When In2YNa3S6 in C2/m is calculated with r2SCAN, the bulk modulus is 51 GPa.